Calculated properties

| crystal | symmetry | theory | remark | result |
|---|---|---|---|---|
| intermetallic Co<sub>2</sub>AgAl<sub>4</sub> | R-3m | EAM (force field) | doubtful: it relaxed to a cell whose proportions differ from the given one's by over 8% | c<sub>44</sub> 35.64 GPa; Poisson's ratio from the Hill-averaged bulk and shear moduli 0.329; aggregate compressional wave velocity V<sub>P</sub> 5.553 km s⁻¹; isotropic aggregate V<sub>S</sub> 2.804 km s⁻¹; θ<sub>D</sub> from elastic constants 379.0 K |
| RbCdInBr<sub>6</sub> (rubidium cadmium indium bromide) | P312 | PBEsol | - | c<sub>44</sub> 5.51 GPa; Poisson's ratio from the Hill-averaged bulk and shear moduli 0.334; aggregate compressional wave velocity V<sub>P</sub> 2.231 km s⁻¹; isotropic aggregate V<sub>S</sub> 1.115 km s⁻¹; θ<sub>D</sub> from elastic constants 112.7 K |
| CdZn6Te7 | R3m | PET-MAD-S 1.6+D3(BJ) (machine-learned potential) | - | c<sub>44</sub> 18.82 GPa; Poisson's ratio from the Hill-averaged bulk and shear moduli 0.301 |
| MnAgIn<sub>2</sub>S<sub>4</sub> (manganese silver indium sulfide) | I-42m | MACE-MPA-0 (machine-learned potential) | - | c<sub>44</sub> 15.19 GPa; maximum zone-centre vibrational frequency of the computational cell 289.4 cm⁻¹; Poisson's ratio from the Hill-averaged bulk and shear moduli 0.380; aggregate compressional wave velocity V<sub>P</sub> 3.828 km s⁻¹; isotropic aggregate V<sub>S</sub> 1.687 km s⁻¹; θ<sub>D</sub> from elastic constants 194.0 K |
| intermetallic NbRuRhAl | P4mm | PET-OMat-S (machine-learned potential) | - | c<sub>44</sub> 89.92 GPa; Poisson's ratio from the Hill-averaged bulk and shear moduli 0.343; aggregate compressional wave velocity V<sub>P</sub> 5.781 km s⁻¹; isotropic aggregate V<sub>S</sub> 2.829 km s⁻¹; θ<sub>D</sub> from elastic constants 384.6 K |
| Y2Sc2Ge2N | I4/mmm | PET-OMAD-S (machine-learned potential) | - | c<sub>44</sub> 46.24 GPa; Poisson's ratio from the Hill-averaged bulk and shear moduli 0.225; aggregate compressional wave velocity V<sub>P</sub> 5.783 km s⁻¹; isotropic aggregate V<sub>S</sub> 3.446 km s⁻¹; θ<sub>D</sub> from elastic constants 422.6 K |
| intermetallic Hf<sub>2</sub>Ga<sub>5</sub> | P4/mbm | MACE-MPA-0 (machine-learned potential) | - | c<sub>44</sub> 58.66 GPa; Poisson's ratio from the Hill-averaged bulk and shear moduli 0.261; aggregate compressional wave velocity V<sub>P</sub> 3.842 km s⁻¹; isotropic aggregate V<sub>S</sub> 2.184 km s⁻¹; θ<sub>D</sub> from elastic constants 271.8 K |
| K<sub>6</sub>O<sub>2</sub>Se | P-31m | MACE-MPA-0 (machine-learned potential) | - | c<sub>44</sub> 5.01 GPa; Poisson's ratio from the Hill-averaged bulk and shear moduli 0.347; aggregate compressional wave velocity V<sub>P</sub> 3.214 km s⁻¹; isotropic aggregate V<sub>S</sub> 1.556 km s⁻¹; θ<sub>D</sub> from elastic constants 162.0 K |
| La2Zn2In | P4/mbm | PET-OMAD-S (machine-learned potential) | - | c<sub>44</sub> 35.07 GPa; Poisson's ratio from the Hill-averaged bulk and shear moduli 0.311; aggregate compressional wave velocity V<sub>P</sub> 3.544 km s⁻¹; isotropic aggregate V<sub>S</sub> 1.855 km s⁻¹; θ<sub>D</sub> from elastic constants 213.9 K |
| FeCo4Ni4 | I4/mmm | EAM (force field) | - | c<sub>44</sub> 110.1 GPa; Poisson's ratio from the Hill-averaged bulk and shear moduli 0.325; aggregate compressional wave velocity V<sub>P</sub> 5.473 km s⁻¹; isotropic aggregate V<sub>S</sub> 2.788 km s⁻¹; θ<sub>D</sub> from elastic constants 417.2 K |
| LiLuS<sub>2</sub> (lithium lutetium sulfide) | R-3m | r²SCAN | - | c<sub>44</sub> 24.04 GPa; Poisson's ratio from the Hill-averaged bulk and shear moduli 0.233; aggregate compressional wave velocity V<sub>P</sub> 4.385 km s⁻¹; isotropic aggregate V<sub>S</sub> 2.588 km s⁻¹; θ<sub>D</sub> from elastic constants 317.8 K |
| intermetallic Mg<sub>2</sub>NbPd<sub>3</sub> | P4/mmm | PET-MAD-S 1.6 (machine-learned potential) | - | c<sub>44</sub> 73.93 GPa; Poisson's ratio from the Hill-averaged bulk and shear moduli 0.320; aggregate compressional wave velocity V<sub>P</sub> 4.600 km s⁻¹; isotropic aggregate V<sub>S</sub> 2.365 km s⁻¹; θ<sub>D</sub> from elastic constants 313.9 K |
| CsRbSe (cesium rubidium selenide) | P4/nmm | PBEsol | - | c<sub>44</sub> 5.34 GPa; Poisson's ratio from the Hill-averaged bulk and shear moduli 0.314; aggregate compressional wave velocity V<sub>P</sub> 2.496 km s⁻¹; isotropic aggregate V<sub>S</sub> 1.298 km s⁻¹; θ<sub>D</sub> from elastic constants 122.0 K |
| NaAcPb2S4 | I4/mmm | PET-OMat-S (machine-learned potential) | - | c<sub>44</sub> 17.25 GPa; Poisson's ratio from the Hill-averaged bulk and shear moduli 0.273; aggregate compressional wave velocity V<sub>P</sub> 3.679 km s⁻¹; isotropic aggregate V<sub>S</sub> 2.057 km s⁻¹; θ<sub>D</sub> from elastic constants 226.7 K |
| intermetallic IrRh<sub>2</sub>Zn | I4/mmm | PET-OMAD-S (machine-learned potential) | - | c<sub>44</sub> 168.4 GPa; Poisson's ratio from the Hill-averaged bulk and shear moduli 0.270; aggregate compressional wave velocity V<sub>P</sub> 5.449 km s⁻¹; isotropic aggregate V<sub>S</sub> 3.060 km s⁻¹; θ<sub>D</sub> from elastic constants 425.9 K |
| intermetallic Co<sub>3</sub>PdNi<sub>2</sub> | P-6m2 | EAM (force field) | - | c<sub>44</sub> 51.09 GPa; Poisson's ratio from the Hill-averaged bulk and shear moduli 0.343; aggregate compressional wave velocity V<sub>P</sub> 5.147 km s⁻¹; isotropic aggregate V<sub>S</sub> 2.519 km s⁻¹; θ<sub>D</sub> from elastic constants 369.7 K |
| BaGa<sub>4</sub>O<sub>7</sub> (barium gallium oxide) | P6<sub>3</sub>/m | MACE-MPA-0 (machine-learned potential) | - | c<sub>44</sub> 55.91 GPa; Poisson's ratio from the Hill-averaged bulk and shear moduli 0.295; aggregate compressional wave velocity V<sub>P</sub> 6.118 km s⁻¹; isotropic aggregate V<sub>S</sub> 3.301 km s⁻¹; θ<sub>D</sub> from elastic constants 462.7 K |
| Zr<sub>2</sub>AuGe<sub>2</sub> (zirconium gold germanide) | P4/mbm | PET-OMat-S (machine-learned potential) | - | c<sub>44</sub> 87.42 GPa; Poisson's ratio from the Hill-averaged bulk and shear moduli 0.318; aggregate compressional wave velocity V<sub>P</sub> 4.568 km s⁻¹; isotropic aggregate V<sub>S</sub> 2.360 km s⁻¹; θ<sub>D</sub> from elastic constants 296.4 K |
| MgHgPb<sub>2</sub>P<sub>4</sub> (magnesium mercury lead phosphide) | I-4 | PBEsol | - | c<sub>44</sub> 32.06 GPa; maximum zone-centre vibrational frequency of the computational cell 352.8 cm⁻¹; Poisson's ratio from the Hill-averaged bulk and shear moduli 0.317; aggregate compressional wave velocity V<sub>P</sub> 3.790 km s⁻¹; isotropic aggregate V<sub>S</sub> 1.964 km s⁻¹; θ<sub>D</sub> from elastic constants 219.9 K |
| intermetallic Mg<sub>5</sub>LaAg<sub>4</sub> | P4/mmm | PET-MAD-S 1.6 (machine-learned potential) | - | c<sub>44</sub> 46.43 GPa; Poisson's ratio from the Hill-averaged bulk and shear moduli 0.287; aggregate compressional wave velocity V<sub>P</sub> 3.926 km s⁻¹; isotropic aggregate V<sub>S</sub> 2.147 km s⁻¹; θ<sub>D</sub> from elastic constants 261.9 K |
| Mg<sub>2</sub>Rh<sub>2</sub>Si (magnesium rhodium silicide) | P4/mbm | MACE-MPA-0 (machine-learned potential) | - | c<sub>44</sub> 39.36 GPa; maximum zone-centre vibrational frequency of the computational cell 358.4 cm⁻¹; Poisson's ratio from the Hill-averaged bulk and shear moduli 0.345; aggregate compressional wave velocity V<sub>P</sub> 5.263 km s⁻¹; isotropic aggregate V<sub>S</sub> 2.563 km s⁻¹; θ<sub>D</sub> from elastic constants 339.5 K |
| Co6NiCu3 | P3m1 | EAM (force field) | - | c<sub>44</sub> 54.61 GPa; Poisson's ratio from the Hill-averaged bulk and shear moduli 0.319 |
| intermetallic YScAu<sub>2</sub>Ga<sub>2</sub> | P-3m1 | SevenNet-0 (machine-learned potential) | - | c<sub>44</sub> 14.48 GPa; Poisson's ratio from the Hill-averaged bulk and shear moduli 0.399; aggregate compressional wave velocity V<sub>P</sub> 3.430 km s⁻¹; isotropic aggregate V<sub>S</sub> 1.408 km s⁻¹; θ<sub>D</sub> from elastic constants 175.4 K |
| lanthanum lutetium oxide | R-3 | MACE-MPA-0 (machine-learned potential) | - | c<sub>44</sub> 52.35 GPa; Poisson's ratio from the Hill-averaged bulk and shear moduli 0.315; aggregate compressional wave velocity V<sub>P</sub> 4.969 km s⁻¹; isotropic aggregate V<sub>S</sub> 2.581 km s⁻¹; θ<sub>D</sub> from elastic constants 344.6 K |